Simulation summary

Q: What does ωB97X-D3(BJ) give for gaseous WCl5(NHMe2)⁻ (triplet, anion of: pentachloro(dimethylamine)tungsten)?
A: The Hirshfeld charge on the W atom is 0.34 e, the least positive Hirshfeld charge on one Cl atom is -0.32 e, the most positive Hirshfeld charge on one Cl atom is -0.25 e, the Hirshfeld charge on the dimethylamine ligand is 0.08 e, the Hirshfeld spin population on the W atom is 1.57 and the lowest Hirshfeld spin population on one Cl atom is 0.05.

Task: estimate the optB88-vdW//r²SCAN+rVV10 result for the reaction [C2H3O2]* + HfCl4 → Cl* + [C2H3O2]HfCl3* at a full inhibitor layer of acetic acid (bound by AcOH → C2H3O2* + ½ H2; 7.4 per nm²) on bare W(110) slab (A = 1.48 nm² per cell) (remark: not checked against measurements; an unconfirmed saddle).
Answer: transition-state energy (relative to the separated reactants) 1.96 eV and activation barrier (from the adsorbed state) 2.96 eV

Q: What does HSE06 (partly with r²SCAN force constants) + T-matrix and Boltzmann transport give for Si-site Pt (Pt_Si) in 4H-carborundum (4H, Si(h) site, charge state -1, 3 unpaired electrons, free-carrier scattering neglected, directionally averaged) (remark: the same calculation in r2SCAN missed its lab check on dopants that give free carriers; the defect's scattering is probably a little low; leaves out scattering by the defect's spin or reorientation; from a small supercell, whose images affect the defect strongly)?
A: The lattice thermal conductivity at 300 K (1e17 defects/cm³) is 467 W/(m K), the lattice thermal conductivity at 300 K (1e18 defects/cm³) is 438 W/(m K), the lattice thermal conductivity at 300 K (1e19 defects/cm³) is 327 W/(m K) and the lattice thermal conductivity at 300 K (1e20 defects/cm³) is 142 W/(m K).

Task: estimate the DFT (r2SCAN) result for erbium-doped GaN, hexagonal BN-like polymorph with planarity enforced, 33.3% cation-site doping (no applied stress, one SQS realization with cell contents Ga32Er16N48) (remark: not checked against measurements).
Answer: lattice constant a 3.529 Å and lattice constant c 4.801 Å

Q: What does r²SCAN-D4/SMD//B3LYP-D4 with 12 explicit outer waters give for NO3⁻ binding to [Y(H2O)8]³⁺ in water (giving [Y(NO3)(H2O)7]²⁺ + H2O) (ligand, in any protonation state: nitrate) (remark: the same calculation in ωB97M-V/SMD missed its lab check; the method's mean absolute error on like measurements is 1.9 log units)?
A: The log10 of the binding constant at 25 °C is 3.6.

Task: estimate the r²SCAN + harmonic transition-state theory result for O_i migration in dinickel silicide [No. 62] (direction of minimum diffusion coefficient: [001]) (remark: not checked against measurements).
Answer: log10 of the diffusivity in m²/s (100 °C) -24.9, log10 of the diffusivity in m²/s (400 °C) -16.8, log10 of the diffusivity in m²/s (800 °C) -13.0, activation energy of diffusion (Arrhenius slope at 400 °C) 1.34 eV and log10 of the diffusion prefactor D0 in m²/s (400 °C) -6.7

Q: What does DFT (r2SCAN) give for ordinary oxygen site in the vicinity of the interface of amorphous SiO2 on amorphous InGaZnO4, model #2 (1.2 Å into the amorphous InGaZnO4 from interface 1, total charge +1, reaction: O-H → H on another O, sought towards the channel's middle) (remark: one path at one site in one model; not checked against measurements)?
A: The forward barrier is 0.04 eV, the reverse barrier is 0.04 eV and the reaction energy (final less initial state) is 0.00 eV.

Q: What does DFT (r2SCAN) give for an O atom (bonded to 3 In; 3.02 Å from the defect) at an O vacancy holding two H (charge 0; as two H on metals; the missing O was bonded to 1 In, 1 Ga and 1 Zn; nearest metals Zn at 1.9 Å, Ga at 1.9 Å, In at 2.3 Å, Zn at 3.4 Å and Zn at 3.5 Å) in In-Ga-Zn oxide (amorphous, 5:1:6 metal atomic ratio) (remark: not checked against measurements; a learned potential made the glass; with the core hole its sign may differ)?
A: The initial-state O 1s binding-energy shift (relative to its element's mean in the defect-free film) is -0.44 eV and the initial-state O 1s binding-energy shift (relative to the same atom without the defect) is -0.17 eV.

Q: What does LAK give for H_i in a supercell of m-HfO2(010) between TiN(001) electrode slabs (defect in the m-HfO2 layer, 10.4 Å away from the electrode's terminating plane at interface 2, at a density of 9.4 × 10¹³ cm⁻²) (remark: one site in one model; only one void was searched; not checked against measurements)?
A: The formation energy at the electrode's Fermi level (against H2 molecules) is 0.90 eV.

Q: What does transition-state theory with Eckart tunneling on ωB97M-V//ωB97X-D3(BJ) give for the gas-phase ligand exchange TiCpCl3 + AlH3 → TiHCpCl2 + AlH2Cl (remark: not checked against measurements; in ωB97M-V at 300 °C it's limited by collisions, so only an upper bound; overstated, as the saddle lies below the reactants)?
A: The log10 of the rate constant in cm³ molecule⁻¹ s⁻¹ (100 °C, high-pressure limit) is -9.4, the log10 of the rate constant in cm³ molecule⁻¹ s⁻¹ (200 °C, high-pressure limit) is -9.3, the log10 of the rate constant in cm³ molecule⁻¹ s⁻¹ (300 °C, high-pressure limit) is -9.3 and the log10 of the rate constant in cm³ molecule⁻¹ s⁻¹ (400 °C, high-pressure limit) is -9.6.

Task: estimate the HSE06 on r²SCAN geometries result for a Zn atom (bonded to 4 O; 2.27 Å from the defect) at an O vacancy holding one H (charge +1; as H on metal; the missing O was bonded to 2 In and 2 Zn; nearest metals In at 2.0 Å, Zn at 2.2 Å, In at 2.2 Å, Zn at 2.3 Å and Ga at 3.4 Å) in underdense amorphous InGaZnO4 of density 5.24 g/cm³ (remark: such values missed their lab check; a learned potential made the glass).
Answer: quadrupole coupling C_Q of ⁶⁷Zn -35.4 MHz

Task: estimate the LDA on r²SCAN+rVV10 geometries result for the short-circuited W(110)/Pca2_1-Hf0.5Zr0.5O2(001)/W(110) heterostructure (t = 8 cation layers, ordered alloy, ε_xx = ε_yy = +1%, bcc W strained to film, monodomain, abrupt interfaces, P = 0 for cubic fluorite) (remark: the same calculation in HSE06 missed its lab check).
Answer: electron barrier (interface that the polarization points away from) 1.29 eV, electron barrier (interface that the polarization points toward) 1.55 eV, hole barrier (interface that the polarization points away from) 2.68 eV and hole barrier (interface that the polarization points toward) 2.42 eV

Q: What does r²SCAN+rVV10//rev-vdW-DF2 give for the elementary step Ir(C2H4)F5* → IrF5* + C2H4* on IrAl(110) with mixed Al/Ir termination (remark: this method puts whole depositions too far uphill)?
A: The reaction energy (each species adsorbed separately) is -1.18 eV.

Q: What does RPBE + defect scattering theory give for a substitutional Al impurity (Al_Au) in gold [No. 225]?
A: The residual resistivity in the dilute limit is 1.77 μΩ cm per at.%.

Task: estimate the DFT (r2SCAN) result for an In atom (bonded to 5 O at 2.08 to 2.29 Å) in In-Ga-Zn oxide (amorphous, 2:1:1 metal atomic ratio) (pristine, quenched model 5) (remark: such values missed their lab check, which had only other elements; a learned potential made the glass).
Answer: quadrupole coupling C_Q of ¹¹⁵In 118 MHz and field-gradient asymmetry η 0.50

Q: What does r²SCAN+rVV10 give for free-standing single layer of 1T-SnS2 with one adsorbed bismuth atom (remark: a shallow level, mostly set by the cell's size; depends on the cell's size; such values missed their lab check)?
A: The transition level above valence band (+1/0) is 1.53 eV, the transition level below conduction band (+1/0) is 0.42 eV and the transition level relative to the vacuum level (+1/0) is -5.58 eV.